Formula & Space group & System & Method & Remark & Result \\
\hline
near-interface As dangling-bond trap with Al, Ga and In back bonds (one of each) for Al₂O₃ on As-terminated In₀.₅Ga₀.₅As(001) & - & 0.8 Å into the In0.5Ga0.5As from interface 2, the lower As-terminated (001) face of In0.5Ga0.5As against Al2O3 & r2SCAN & one site in one model; one charge is only metastable; the defect moves or rebonds away from this site; the carrier is trapped on other atoms nearby; the same calculation in HSE06 failed its lab check on Si and SiC & (+1/0) charge transition level above the VBM of In₀.₅Ga₀.₅As 0.30 eV \\
the gas-phase dissociative ionization e⁻ + Mg(tBu)Cl → Mg(tBu) + Cl⁺ + 2 e⁻ & - & - & r²SCAN-D4//ωB97X-D3(BJ) & not checked against measurements & thermochemical reaction threshold ΔE(0 K) 17.75 eV \\
gadolinium-doped Hf₀.₅Zr₀.₅O₂ in the polar Pca2_1 phase, Gd on 6.25% of cation sites with compensating V_O on 1.56% of O sites & - & clamped to the polar phase's (111) plane at +3% biaxial strain, in its own lowest orientation, one quasi-random Hf15Zr15Gd2O63 cell & PBEsol & not checked against measurements & shortest pseudocubic lattice parameter 5.122 Å; intermediate pseudocubic lattice parameter 5.131 Å; longest edge of the pseudocubic cell 5.318 Å \\
AlOF (amorphous) & - & reaction Al* + 3 F* + Hacac(g) → Al vacancy + AlF2(acac)(g) + HF(g) at a top Al atom (originally bonded to 4 F and 2 O), in a rebuilt form of the surface, 1.39 nm² cell & r²SCAN+rVV10 & this method missed its lab check on which materials etch; one site of one small amorphous model & overall reaction energy per removed atom 4.39 eV \\
amorphous In2O3 & - & O atom (bonded to 3 In; 3.97 Å from the defect) at interstitial H (charge -1; as H on metal; nearest metals In at 1.9 Å, In at 1.9 Å, In at 2.6 Å, In at 2.6 Å and In at 3.8 Å) & HSE06 on r²SCAN geometries & such values missed their lab check; a learned potential made the glass; usually not the lowest form at this charge & ¹⁷O NMR quadrupolar coupling parameter C_Q 5.50 MHz \\
a-SiO₂ with a surface OH coverage of 4.1 per nm² & - & reaction O-H* + RuO4 → O-RuO3(OH)*, 1.45 nm² cell, gas at 10 Pa & transition-state theory on ωB97M-V//r²SCAN+rVV10 & r2SCAN+rVV10 missed its lab check on sticking probabilities; its electronic state is in doubt; one patch of a glass that a learned potential made; the slab has a lower form & Arrhenius activation energy of the surface reaction starting from the adsorbed state at 250 °C 1.44 eV; log10(k/s⁻¹) from the adsorbed state at 250 °C -2.8; decadic logarithm of the reverse reaction rate constant, k in s⁻¹, at 250 °C 10.5; log₁₀ of the forward reaction rate per surface site (s⁻¹) at 250 °C, back reaction ignored -8.9 \\
rutile GeO₂ & P4₂/mnm, No. 136 & N-for-O substitution, in its lowest form at each charge & r2SCAN & not checked against measurements & charge-state transition level (0/-) referenced to the VBM 1.40 eV; pressure coefficient of the (0/-1) charge transition level with respect to the valence band edge 6 meV/GPa; d[E_C − ε(0/-1)]/dP 46 meV/GPa \\
amorphous oxide with a metal composition of In:Ga:Zn = 1:3:2 & - & Ga atom (neighbours O at 1.82, 1.86, 1.89 and 2.00 Å; nearest metal Ga at 2.84 Å; 1.82 Å from the defect) at an O vacancy (charge +1; the missing O was bonded to 2 Ga and 1 Zn; nearest metals Ga at 1.7 Å, Ga at 1.8 Å, Zn at 2.0 Å, Ga at 2.7 Å and Zn at 3.4 Å) & LAK on r²SCAN geometries & not checked against measurements; a learned potential made the glass; the isotropic part lacks core polarization; this form is never the stable one in HSE06 & isotropic hyperfine parameter for ⁶⁹Ga 45.1 MHz; principal ⁶⁹Ga hyperfine coupling constant of smallest magnitude 32.8 MHz; ⁶⁹Ga hyperfine tensor eigenvalue of second-largest magnitude 35.5 MHz; largest-magnitude principal value of the ⁶⁹Ga hyperfine tensor 67.0 MHz \\
a single Ru adatom on Ru(0001) with Mg in a quarter of its top layer & - & - & transition-state theory on r²SCAN+rVV10 with PBEsol's prefactor & not checked against measurements; the slab's magnetism may be an artefact; the added element's arrangement is assumed; the prefactor is assumed, and may be tenfold off & exchange rate per path with a surface atom at 25 °C 1.4e-26 s⁻¹; exchange rate per path with a surface atom at 100 °C 7.6e-19 s⁻¹; exchange rate per path with a surface atom at 250 °C 5e-10 s⁻¹; exchange rate per path with a surface atom at 400 °C 3.8e-05 s⁻¹ \\
gas-phase ion-pair formation e⁻ + EtCHO → C2H5⁺ + HCO⁻ + e⁻ & - & parent molecule: propanal & PBE0-D3(BJ)//ωB97X-D3(BJ) & not checked against measurements & thermochemical reaction threshold ΔE(0 K) 11.42 eV \\
a-HfO₂ with a surface OH coverage of 6.7 per nm² & - & reaction O-H* + HfCp2Me2 → O-Hf(C5H5)2Me* + CH4 (HfCp2Me2 = bis(cyclopentadienyl)dimethylhafnium) at a full inhibitor layer of aniline (bound by aniline + OH* → C6H6N* + H2O; 4.2 per nm²), less one molecule per cell,, 1.19 nm² cell, gas at 10 Pa & transition-state theory on r²SCAN+rVV10 & not checked against measurements; one patch of a glass that a learned potential made; with estimated vibrations & base-10 logarithm of the Arrhenius A factor for reaction from the adsorbed precursor state in s⁻¹ at 250 °C 11.3; log10(k/s⁻¹) from the adsorbed state at 250 °C -8.7 \\
Si substituting for Ru at the coincidence interface of RuAl(110) with Ta-terminated WC-type TaN(0001) & - & one solute atom per 1.51 nm², matched at 6:10 surface cells, rotated by 24.7°, TaN strained by 1.6% and -0.5% & PBEsol & the same calculation in r2SCAN missed its lab check; an idealized interface, with no sites tried inside the TaN; a lower, rearranged form isn't counted; the conductor would break within itself first & change in ideal work of separation per segregant atom, Rice-Wang thermodynamic model, segregant on the RuAl fracture surface (negative if embrittling) -1.29 eV \\
gas-phase reaction Al(NMe2)3 + H2O → Al(NMe2)2(OH) + HNMe2 & - & - & r²SCAN-D4//PBE0-D3(BJ) & not checked against measurements & 298 K reaction enthalpy -49.9 kJ/mol \\
the gas-phase dissociative electron attachment e⁻ + GaMe2(acac) → GaMe(acac) + CH3⁻ & - & acac: acetylacetonato & PBE0-D3(BJ)//ωB97X-D3(BJ) & not checked against measurements & thermochemical reaction threshold ΔE(0 K) 3.34 eV \\
one oxygen atom introduced into the amorphous Ta₄N structure & - & in one cell, at the highest saddle of the easiest endless path, with nearby atoms Ta 2.02, Ta 2.06, Ta 2.17, N 2.32, Ta 2.40 Å away, without zero-point energy & r2SCAN & not checked against measurements; for H in metallic glasses such barriers are mostly above the measured ones; a learned potential made the glass & energy barrier to permeation per permeating atom measured from gas-phase O₂ (S = 1) -2.44 eV; diffusion energy barrier 1.90 eV \\
Pt(CO)₂(PH₃)⁻ + CO⁺ ion-pair channel of gas-phase Pt(CO)₃(PH₃) under electron impact & - & - & B2GP-PLYP-D3(BJ)//ωB97X-D3(BJ) & not checked against measurements & thermochemical reaction threshold ΔE(0 K) 14.09 eV \\
bare W(110) compared with AlN(0001) terminated on its top Al atoms by NH₂ (three sites in four) and NH₃ (one site in four) & - & initial uptake of tetrakis(dimethylamido)hafnium with no inhibitor, precursor at 10 Pa & transition-state theory on rev-vdW-DF2//r²SCAN+rVV10 (no better than guessing on published processes) & this method missed its lab check on sticking probabilities; first steps on ideal surfaces, not a film's selectivity; this approach missed its lab check on selectivity; uptake on W(110) may be too high & log10(R_W(110)/R_AlN) for uptake at 150 °C 11.4; log10(R_W(110)/R_AlN) for uptake at 250 °C 10.8; log10(R_W(110)/R_AlN) for uptake at 350 °C 10.4 \\
zinc blende Zn0.67Mg0.33O with Be on 16.7% of the cation sites & - & stress-free, one quasi-random Zn24Mg16Be8O48 cell & r²SCAN+rVV10 & - & mean Zn charge state from Bader partitioning, positive for electron loss 1.26 e; mean Mg charge state from Bader partitioning, positive for electron loss 1.73 e; mean Be charge state from Bader partitioning, positive for electron loss 1.76 e; mean O charge state from Bader partitioning, positive for electron loss -1.50 e \\
anatase-phase TiO₂(101) slab, bare at the start, after O → 2 F replacement at 7.8 O sites per nm² & - & reaction O(surface) + F2(g) → 2 F(surface) + 1/2 O2(g), 1.16 nm² cell & r²SCAN+rVV10 & not checked against measurements; a rebuilt layer, which a real surface needn't reach & mean reaction energy between zero coverage and this coverage -4.44 eV \\
gaseous InCl2(NSi2H6) & - & name: dichloro(disilylamido)indium & ωB97X-D3(BJ) & - & q_Hirshfeld(In) 0.70 e; Hirshfeld net atomic charge on each chlorine -0.23 e; Hirshfeld charge on the disilylamido ligand -0.24 e \\
Co(CO)₂(NO) on Co(0001) & - & - & RPBE//rev-vdW-DF2 & the same calculation in rev-vdW-DF2 missed its lab check; some starts fell apart, so it may be short-lived & ΔE_form, energy zero set by solid Co and CH₄, H₂O, NH₃ and H₂ gases 5.90 eV \\
ordinary oxygen site in the vicinity of the interface of amorphous SiO₂ on amorphous InGaZnO₄, model #2 & - & 5.7 Å into the amorphous SiO2 from interface 1, total charge +1, reaction: O-H → H on another O, sought towards the channel's middle & HISS & one path at one site in one model; may include a change elsewhere in the stack; not checked against measurements & barrier for the forward reaction 1.08 eV; reverse barrier 1.23 eV; energy of reaction (final minus initial state) -0.15 eV \\
c-BAs & - & La-for-B substitution & r²SCAN with HSE06 band edges & not converged with the cell's size; less sure for a partly filled d or f shell & charge-state transition level (+/0) referenced to the VBM 0.43 eV; charge-state transition level (+/0) under the CBM 1.40 eV \\
Si & - & interstitial Ru atom & HSE06 & a lower state may be missing; this method missed its lab check & q_max (stable charge states) 1 e \\